DFT results

Calculations on the recoil ejection of SiCl from the surface of Cl/Si(100)-(2×1) (two Cl per dimer, one on each atom) (SiCl as a whole, 9.442 eV at 25° off the outward normal, random open azimuth, 3 Si-Si bonds to substrate, Si 1.94 Å below the highest atom, lateral cell 1.18 nm², T 0 K, one MD run) with r²SCAN molecular dynamics yield a magnetization integrated over the atomic spheres of the SiCl at 145.93 fs of 0.29 μ_B, a magnetization integrated over the atomic spheres of the SiCl at 179.79 fs of 0.24 μ_B, a magnetization integrated over the atomic spheres of the SiCl at 214.77 fs of 0.31 μ_B, a magnetization integrated over the atomic spheres of the SiCl at 253.08 fs of 0.27 μ_B and a magnetization integrated over the atomic spheres of the SiCl at 292.35 fs of 0.30 μ_B.

Calculations on the reaction Al(CH3)3(g) + H* → Al(CH3)2* + CH4(g) (exchange with a surface group; the molecule's C atom bonds to the surface group's H atom, and the rest of the molecule stays on the surface) at a surface N adatom on H-terminated InN(0001)-(2×2) with N adatoms (1.30 nm² slab cell) with transition-state theory on rev-vdW-DF2//r²SCAN+rVV10 (remark: not checked against measurements) yield a log10 of the number of barrier crossings per second per free site from the gas at 1 Torr, 550 °C of 4.4, a log10 of the number of barrier crossings per second per free site from the gas at 1 Torr, 700 °C of 3.9, a lg(k/s⁻¹), intermediate → TS, at 400 °C of 1.5, a lg(k/s⁻¹), intermediate → TS, at 550 °C of 3.6 and a lg(k/s⁻¹), intermediate → TS, at 700 °C of 5.1.

With ωB97M-V/SMD//B3LYP-D4, we obtain for the second transition structure along the aqueous reaction pathway for water-induced Si–N scission in SiCN modeled as a SiF3-NHSi(CH3)3 cluster (3 further explicit waters, in pure water, associative path; at this point: H transfer) a bond order (Wiberg) of the Si–N linkage to the departing fragment of 0.76, an IAO net charge q(Si) of the central atom of 1.96 e and a charge of the departing N atom in the intrinsic atomic orbital basis of -1.17 e.

With LAK on r²SCAN geometries, we obtain for an In atom (neighbours O at 2.06, 2.10, 2.12, 2.18 and 2.23 Å; nearest metal Zn at 3.11 Å; 2.41 Å from the defect) at an O vacancy holding one H (charge 0; as H on metal; the missing O was bonded to 1 In and 3 Zn; nearest metals Zn at 2.0 Å, Zn at 2.3 Å, Zn at 2.3 Å, In at 2.4 Å and Zn at 2.7 Å) in amorphous In-Zn oxide (In:Zn = 1:2) (remark: a learned potential made the glass; it may ionize in a larger cell; this form is never the stable one in HSE06) a l = 0 component of the spin population in the atom's PAW augmentation sphere of 0.000 electrons, a p component of the local spin magnetization in the PAW sphere of -0.001 electrons and a d spin density integrated over the atom's PAW sphere of 0.002 electrons.

Calculations on layered hexagonal AlN co-doped with 4.17 cat% Sr and 4.17 cat% Hf, held flat (zero stress, one Al44Sr2Hf2N48 special quasirandom structure (SQS)) with HSE06 on r²SCAN+rVV10 geometries (remark: not checked against measurements) yield a valence band edge relative to the wurtzite VBM, with levels aligned at the anions of 0.61 eV and a CBM offset from the wurtzite phase with alignment at the anions of -0.05 eV.

With rev-vdW-DF2, we obtain for CH3CH2OH on CH3-precovered Ru(0001) (5.9 CH3/nm²) (simulation cell of 1.02 nm² in the surface plane) a r(C–H) within the adsorbate of 1.10 Å, a C-C bond length of the adsorbed species of 1.51 Å, a r(C–O) within the adsorbate of 1.45 Å and a r(O–H) within the adsorbate of 0.99 Å.

Calculations on Al on C's site in 4H-SiC (P63mc) (4H polytype, hexagonal (h) C site, charge +3, 2 unpaired electrons, Al relaxed off the site, like an interstitial beside a vacancy, no free-carrier scattering, averaged over directions) with HSE06 (partly with r²SCAN force constants) + T-matrix and Boltzmann transport (remark: the same calculation in r2SCAN missed its lab check on dopants that give free carriers; the defect's scattering is probably a little low; leaves out scattering by the defect's spin or reorientation; rough, as it's largely extrapolated to long waves; from a small supercell, whose images affect the defect strongly) yield a κ_L at 300 K with 1 × 10²¹ defects/cm³ of 66.5 W/m·K.

Calculations on the etch step (*Ge)(*Si)GeCl2 → the surface without it + GeCl2(g) (GeCl2 leaving; once the site has reacted with 1 HCl) on Si0.5Ge0.5(100)-(2×1):Cl (one Cl per dimer atom) (at the Ge that starts bonded to Cl at 2.17, Cl at 2.18, Si at 2.41 and Ge at 2.45 Å, whose 2.41 Å bond breaks, whose 2.45 Å bond breaks, 1.22 nm² cell) with r²SCAN+rVV10 (remark: includes the strain of a crowded layer; one random arrangement of the alloy) yield a Δμ per cell along the outward normal (final minus initial surface, any gaseous product removed) of 0.08 e Å.

Calculations on Ni-terminated δ-Ni2Si(100) with subsurface interstitial B (in the b < a < c setting, B surface density 1.9 atoms/nm², most stable site at depth d, 2.15 Å ≤ d ≤ 4.3 Å) with rev-vdW-DF2 (remark: a host atom moved far off its site; metastable, as a structure with a displaced host atom lies lower) yield a height of the boron atom over the uppermost atoms of the pristine surface of -4.23 Å, a shortest d(B–Ni) of 1.99 Å, a shortest d(B–Si) of 2.11 Å and a Bader net atomic charge Q(B) of -0.44 e.

With r²SCAN+rVV10//rev-vdW-DF2, we obtain for the reaction RhCp(CO)2* → Rh(cyclo[CCHCHCHCH])(CO)2* + H* on Rh(211) precovered with 11.2 H per nm² (simulation cell of 1.78 nm² in the surface plane) (remark: the same calculation in rev-vdW-DF2 missed its lab check on clean surfaces' barriers; the barrier may be too low, as DFT didn't follow the whole path; DFT didn't follow the whole path; the saddle is mainly another motion than the bond's breaking; the slab's lower magnetic state isn't used) an energy of the activated complex relative to the reactant in the gas phase of -3.48 eV.

Calculations on Ni on Zr's site in monoclinic ZrO2 (P21/c) (charge +1, spin 1/2, about C1 symmetry, nucleus: Zr with 7 O at 2.04 to 2.42 Å, 2.42 Å from the atom with the most spin) with PBEsol on HSE06 geometries (remark: not checked against measurements; a lower, rearranged state exists) yield a quadrupole interaction constant eQV_zz/h for zirconium-91 of -44.3 MHz.

With RPBE//rev-vdW-DF2, we obtain for Mo((CH3)3CN)2(N(CH3)2)2* → Mo((CH3)3CN)(N(CH3)2)2* + (CH3)3CN* on Mo(321) with 9.0 NH/nm² preadsorbed (simulation cell of 1.67 nm² in the surface plane) (remark: the barrier may be far too high, as the path may not begin at the reactant's lowest pose; the layer rearranges into a higher form than its reference, and a lower one may exist; the search may have missed a lower arrangement of the layer; DFT didn't follow the whole path) an energy of the activated complex relative to the reactant in the gas phase of 4.04 eV.

With r²SCAN on HSE06 geometries, we obtain for boron-site titanium in cubic boron nitride (F-43m, no. 216) (charge -1, spin 1, about Td symmetry, nucleus: N with 4 B at 1.56 to 1.59 Å, 3.0 Å from the atom with the most spin, mean of 12 alike) an integrated spin magnetization in the atom's Voronoi volume of 0.004 electrons.

With LAK on r²SCAN geometries, we obtain for an O atom (bonded to 2 In, 1 Ga and 1 Zn at 1.88 to 2.27 Å) in amorphous indium gallium zinc oxide with an atomic ratio of In:Ga:Zn = 1:4:1 (pristine, quenched model 7) (remark: such values missed their lab check; a learned potential made the glass) a nuclear quadrupole coupling constant C_Q of ¹⁷O of 2.24 MHz.

Calculations on the reaction Co(EtCp)2(g) + AlCl3(g) + 13/2 H2(g) → CoAl(s) + 7 C2H4(g) + 3 HCl(g) with RPBE//rev-vdW-DF2 (remark: this method missed its lab check, putting depositions too far uphill) yield an electronic energy of reaction of 2.19 eV, a Gibbs free energy change at 200 °C for gaseous reactants and products each at 1 bar of 0.78 eV, a Gibbs free energy change at 300 °C for gaseous reactants and products each at 1 bar of 0.37 eV and a Gibbs free energy change at 400 °C for gaseous reactants and products each at 1 bar of -0.01 eV.

With LDA on r²SCAN+rVV10 geometries, we obtain for a shorted FeCAP made of (001)-oriented Pca21 HfO2 and (111)-oriented, titanium-terminated TiN electrodes (8 cation planes thick, rock-salt TiN strained to fit the film, abrupt single-domain model, polarization counted from cubic fluorite, with 1 O removed for each outermost cation at its top interface) (remark: not checked against measurements; electrons in the film probably pin an interface's barrier; such voltages were far off in lab checks, mostly with the wrong sign) a V_bi at D = 0 (top electron barrier minus bottom) of -0.28 V.